Calculated properties

At the DD-PBE0 on HSE06 geometries level, a complex of a Sc-for-Al substitution and a vacant N site (Sc_Al–Va_N) in AlN (charge -1, spin 1, about Cs symmetry, nucleus: N with 4 Al at 1.90 to 1.93 Å, 2.95 Å from the atom with the most spin) shows a ¹⁴N isotropic hyperfine coupling constant of 12.3 MHz, an axial part b of the ¹⁴N hyperfine interaction (A∥ = a_iso + 2b) of 1.09 MHz, a ¹⁴N quadrupole coupling constant e²qQ/h of 0.33 MHz and a net spin within the atom's Voronoi cell of 0.058 electrons. According to r2SCAN, an additional N atom in a-Ta50N32O18 (single cell, highest saddle along the lowest-barrier percolating path, neighbours Ta at 1.98, 2.03, 2.08, 2.13 Å, no ZPE) (remark: not checked against measurements; a most stable site has a host atom moved to another place, and a lower one may have been missed; an unconverged hop may be higher; exchange with the host's own atoms wasn't searched, and may be easier; for H in metallic glasses such barriers are mostly above the measured ones; a learned potential made the glass) has a diffusion energy barrier of 2.37 eV. According to r2SCAN, Os migration by the vacancy mechanism in HfB2 (space group P6/mmm) (on Hf's site, paired with a vacancy of Hf) has a Bader charge on Os in the most stable configuration of 0.17 e, a magnetic moment of the osmium atom in the minimum-energy configuration of 0 μ_B, a defect-induced volume change upon relaxation, lowest-energy state of -8.3 Å³, a closest Os-B contact in the lowest-energy structure of 2.41 Å and a closest Os-Hf contact in the lowest-energy structure of 3.06 Å. At the RPBE//rev-vdW-DF2 level, CoH(PF3)4* dissociation to CoH(PF3)3* and PF3* on the Si-terminated CoSi2(111) surface at a precoverage of 5.4 Cl nm⁻² (periodic surface cell of 1.49 square nanometres) (remark: the barrier may be too high, as the path starts above the reactants' lowest state; only an estimate, as no saddle converged; the reactant is unbound in this method, so this means little) shows an activation energy (Ea) relative to the adsorbed reactant state of 2.78 eV. According to rev-vdW-DF2, the transition state for diffusion of P into the Si-terminated C54-TiSi2(111) surface (axes a < b < c, 1.5 P atoms/nm², between its most stable site on the surface and that up to 2.15 Å deep) (remark: the clean surface is partly reconstructed; the saddle leads to a state with a displaced host atom) has a height h of P above the top atoms of the bare surface of -1.28 Å, a P–Ti nearest-neighbour distance of 2.33 Å, a P–Si nearest-neighbour distance of 2.35 Å and a Bader charge of the phosphorus atom of -1.35 e. At the HSE06 level, an O vacancy with added S near the interface of amorphous HfO2 on amorphous In2O3 (0.0 Å into the amorphous HfO2 from interface 1) (remark: one site in one model; a metastable level; the glass itself may hold the carrier; this method missed its lab check) shows a (+1/0) charge transition level above the a-In2O3 VBM of 1.25 eV. At the PBEsol ΔSCF on HSE06 geometries level, an O atom (bonded to 2 Si at 1.62 Å with an angle of 132°; 3.3 Å from the defect's centre; 2.4 Å into the amorphous SiO2 from the interface) at a Si dangling bond (backed by three Si, a centre of the Pb family) with added F (charge 0; 0.1 Å into the Si0.75Ge0.25 from the interface) in a stack of SiO2 on strained Si0.75Ge0.25(110) lattice-matched in plane to Si (remark: atoms' shifts narrowly missed their lab check; one small model of the interface) shows an O 1s binding energy shift with respect to the same atom without the defect of -0.07 eV, an O 1s ΔBE, initial-state part (with defect minus without, same atom) of -0.11 eV and a screening part of the defect-induced O 1s core-level shift (same atom, with vs. without the defect) of 0.04 eV. At the r2SCAN+rVV10 level, the band of the skeletal bend at C bonded to three C and Ru (the 2nd highest in wavenumber of 3 such; 2 modes per cell) at the reacting site after the step Ru(dmbd)(CO)3 → Ru(dmbd)(CO)2* + CO* (dmbd = 2,3-dimethylbutadiene) on bare tungsten (110) substrate (slab model with a cell area of 1.1 nm²) (remark: such values missed their lab check in r2SCAN+rVV10; the product may have lower forms) shows a ν̃_harm of the band's lowest-wavenumber component of 484 cm-1 and a harmonic wavenumber of the highest mode in the band of 494 cm-1. According to harmonic transition-state theory on r2SCAN+rVV10//rev-vdW-DF2, the reaction Cu(vtms)* → Cu* + vtms* on Cu(111) (vtms: vinyltrimethylsilane, SiC5H12) (remark: the same calculation in rev-vdW-DF2 missed its lab check on barriers; DFT didn't follow the whole path) has a log10 k_fwd (s⁻¹) at 200 °C of 4.2, a log10 k_fwd (s⁻¹) at 300 °C of 5.7, a log10 k_fwd (s⁻¹) at 400 °C of 6.8 and a log10 of the backward rate constant in site⁻¹ s⁻¹ at 300 °C and unit coverages of 12.1. According to TASK on r2SCAN geometries, InAs (F-43m) with Y replacing 3.12% of the In atoms (5.6×10²⁰ cm⁻³) (neutral dopant repeated periodically, cell clamped at the dopant-free r2SCAN+rVV10 lattice, SO coupling ignored) (remark: the same calculation in HSE06 missed its lab check) has a calculated Eg(doped) − Eg(undoped), taken between host-like band edges of 0.158 eV. According to PBEsol ΔSCF on r2SCAN+rVV10 geometries, an O atom (in C13H17O4Zr; bonded to 2 O) of the adsorbed product of the step O-Zr(MeCp)2(OMe)* + O3 → O-Zr(MeCp)(OMe)(MeCpO3)* (earlier: Zr(MeCp)2Me(OMe) binds at O-H and loses Me as CH4) on α-cristobalite SiO2(101) with 4.9 single silanols per nm² (coverage 0.61 per nm²) (remark: its lab check passed, but had no case like this; the product may have lower forms; less sure, as electrons probably drifted into a level that the hole pulls down) has an O 1s binding energy (referenced to the vacuum level of the adsorbate-free surface, calibrated to one measured line) of 540.37 eV and an O 1s relative binding energy (substrate line set to zero) of 2.43 eV. According to G0W0@ωB97X-D3(BJ)//ωB97X-D3(BJ), gaseous ReOF2 (name: difluorooxorhenium) (remark: not checked against measurements) has a negative of the energy of occupied level 7 relative to vacuum, counted from the highest, degenerate levels grouped of 15.9 eV, a negative of the energy of occupied level 8 relative to vacuum, counted from the highest, degenerate levels grouped of 16.0 eV, a negative of the energy of occupied level 9 relative to vacuum, counted from the highest, degenerate levels grouped of 16.6 eV, a negative of the energy of occupied level 10 relative to vacuum, counted from the highest, degenerate levels grouped of 16.9 eV, a negative of the energy of occupied level 11 relative to vacuum, counted from the highest, degenerate levels grouped of 17.7 eV and a negative of the energy of occupied level 12 relative to vacuum, counted from the highest, degenerate levels grouped of 30.2 eV.